At the PBE0@PBE level, 4H-ZnS (P63mc) shows a computed E_g^dir of 4.217 eV. When ZnS (P63mc) is measured, the band gap is 3.85 eV (4H).